Crystal & Space group & Case & Theory & Remark & Directionally averaged κL at room temperature from the r2SCAN+U phonon BTE with one element's mass altered [W/m·K] & Largest principal value of the r2SCAN+U BTE lattice thermal conductivity tensor at room temperature after mass substitution on one element [W/m·K] & r2SCAN+U BTE phonon thermal conductivity κph in the direction of poorest heat conduction at room temperature, with one element's atomic mass changed [W/m·K] & Lattice thermal conductivity anisotropy ratio κ_max/κ_min at room temperature (BTE, r2SCAN+U, one element's mass changed) & Average κL without isotope scattering at room temperature (r2SCAN+U BTE, one element's mass changed) [W/m·K] & κ_lat(300 K) along the a axis from the BTE with r2SCAN+U force constants and mass substitution on one element [W/m·K] \\
\hline
rhombohedral KNiAsO4 & R-3 & temperature: 300, mass of: K, mass: 137.3 & Boltzmann equation in r2SCAN+U, with K's mass set to 137.3 & without scattering by spins & 2.87 & 3.22 & 2.18 & 1.47 & 2.89 & 3.22 \\